DFT results

r2SCAN ΔSCF on r2SCAN+rVV10 geometries predicts that a C atom (in C3H8ClOSi; bonded to 3 H and C) of the adsorbed product of the step O-Si(nPr)Cl2* + H2O → O-Si(nPr)Cl(OH)* + HCl (earlier: Si(nPr)Cl3 binds at O-H and loses Cl as HCl) on α-cristobalite SiO2(101) with 4.9 single silanols per nm² (coverage 0.61 per nm²) (remark: its lab check passed, but had no case like this; the product may have lower forms) has a C 1s binding energy (referenced to the vacuum level of the adsorbate-free surface, calibrated to one measured line) of 289.95 eV.

PBEsol ΔSCF on r2SCAN+rVV10 geometries predicts that a C atom (in C6H12; bonded to 2 H and 2 C; one of 2 alike) of reacted 3-hexyne (turned into C6H11 (with H from the slab, on H and Ru)) on 1 ML H(fcc)/Ru(0001) (coverage 0.99 per nm²) (remark: its lab check passed, but had no case like this; other products may be lower) has a C 1s binding energy (referenced to the Fermi level, calibrated to one measured line) of 284.24 eV.

PBEsol ΔSCF on r2SCAN+rVV10 geometries predicts that a C atom (bonded to 3 H and C) of intact adsorbed EtSH on fluorinated m-HfO₂(1̄11) slab with 18.3 F atoms per nm² of surface (coverage 0.76 per nm²) (remark: its lab check passed, but had no case like this; the surface is metastable, as it has a lower form; a bond of the surface opens) has a C 1s binding energy (referenced to the vacuum level of the adsorbate-free surface, calibrated to one measured line) of 291.01 eV.

RPBE ΔSCF on r2SCAN+rVV10 geometries gives a C atom (bonded to 3 F and C; C-F 1.34 to 1.36 Å, C-C 1.51 Å) of intact adsorbed hexafluoroacetylacetone (enol) on bare Mo(110) slab (coverage 0.89 per nm²) (remark: its lab check passed, but had no case like this) a C 1s binding energy (referenced to the Fermi level, calibrated to one measured line) of 291.31 eV.